First-principles data

trigonal PbSiC₂(11-21) slab (P3m1, No. 156) by GGA-PBEsol (remark: may be polar) => surface energy 0.38 J/m2
cubic Mg₂NiPt (Fm-3m, No. 225) by r²SCAN => density 8.55 g/cm³, energy above competing phases 46 meV/atom, cohesive energy 3.97 eV/atom, states at Fermi level 0.34 per eV per atom
cubic AgMg₆ScS₈ (Fm-3m, No. 225) by r²SCAN => shear modulus 48 GPa, Young's modulus 119 GPa
Ni4Ga3Ge4 (R3m) by LDA => formation energy -0.33 eV/atom
calcite-type gallium borate (R-3c, No. 167) by HSE06 => computed band gap 6.24 eV
tetragonal BaTh₂Sb₂S (P4/nmm, No. 129) by r²SCAN+rVV10 => net magnetic moment 0.00 μB/atom
cubic K₈PdI₆ (Fm-3m, No. 225) by r²SCAN+rVV10 => bulk modulus 11 GPa
orthorhombic CuAu₂Hg₂ (Cmmm, No. 65) by r²SCAN => formation energy 0.02 eV/atom
triclinic LiMg₃InTeSe₄ (P1, No. 1), Sb_Te by the study of a defect (r²SCAN+rVV10, against HSE06's band edges) => defect's formation energy in mid-gap, under the growth that favours it 1.64 eV
PdSiB2O6 (I-42d), (110) surface by r²SCAN+rVV10 => ionization energy 7.28 eV
monoclinic AsPSe₃(010) slab (P2₁/c, No. 14) by r²SCAN+D4 => surface energy 0.14 J/m2
trigonal Ca₃Si₂Te₆ (P-31c, No. 163) by r²SCAN => net magnetic moment 0.00 μB/atom
hexagonal Mg₂Ni₃Pt (P6₃/mmc, No. 194) by r²SCAN => bulk modulus 147 GPa
cubic Laves phase ScCo₂ by r²SCAN => net magnetic moment 0.70 μB/atom
In2SbAs (I-42d) by the study of doping limits (r²SCAN+rVV10, against HSE06's band edges) => n-type doping limit below the conduction-band bottom -0.99 eV
monoclinic SrHg₃Ru₄O₁₂ (C2/m, No. 12) by r²SCAN => net magnetic moment 0.00 μB/atom
monoclinic InAlO₃ (C2/c, No. 15), Hᵢ by a hydrogen-like model (on r²SCAN's band mass) (remark: a hydrogen-like estimate) => interstitial hydrogen's donor level below the conduction-band bottom, by DD-RSH-CAM 0.06 eV, defect's deepest level by DD-RSH-CAM, from the nearer band edge 0.06 eV
trigonal CaGaAlSi (P-3m1, No. 164) by GGA-PBEsol => computed band gap 0.00 eV
Ti2Ta2AlC3 (P63/mmc), (10-12) surface by r²SCAN => surface energy 2.52 J/m2
CHA-type silica by HSE06 => computed band gap 7.54 eV; vs experimental value: SiO2 (phase not stated): band gap = 9.0 eV (300 K)
CdCl2-type nickel(II) iodide(0001) slab (R-3m, No. 166) by RPBE => adsorption energy of O by RPBE 3.05 eV
triclinic MoO₃·H₂O by G0W0@r²SCAN => least direct gap by G0W0 from r2SCAN 5.76 eV, excess of the least direct gap over the band gap by G0W0 from r2SCAN 0.07 eV
monoclinic CuV₂O₆ (copper metavanadate) (P2₁/c, No. 14) by r²SCAN+U => density 4.15 g/cm³, energy above competing phases 8 meV/atom
orthorhombic LaTiClF₆ (Pnma, No. 62) by r²SCAN => formation energy -3.80 eV/atom
triclinic Na₂₃AgSi₁₂O₃₆ (P1, No. 1) by derived from HSE06, and from the study of self-trapping (r²SCAN, with the carrier's self-interaction removed), with any spin-orbit correction => computed band gap, with any spin-orbit shift, less the depth of the self-trapped hole's level 2.15 eV
orthorhombic RbSnBr₃ (rubidium tin bromide) (Pnma, No. 62) by HSE06 => computed least direct gap 1.66 eV, computed band gap with spin-orbit coupling 1.42 eV, density 3.90 g/cm³, energy above competing phases 3 meV/atom
tetragonal NaBa₂Y₂Os₆Si₆ (I4/mmm, No. 139) by r²SCAN => net magnetic moment 0.00 μB/atom
monoclinic Pb₈Ti₁₅MoO₄₀(20-1) slab (Cm, No. 8) by r²SCAN (remark: may be polar) => surface energy 0.83 J/m2
rhombohedral Cs₈Ga₂₇As₁₉ (R3, No. 146) by r²SCAN+rVV10 => volume 23.9 Å³/atom
CsSbF6 (R-3) by r²SCAN => density 4.23 g/cm³, energy above competing phases -101 meV/atom
trigonal BiMgSbO₆ (P321, No. 150) by r²SCAN+rVV10 => formation energy -1.71 eV/atom
tetragonal Sc₃Rh₅B₂(101) slab (P4/mbm, No. 127) by r²SCAN => work function 3.49 eV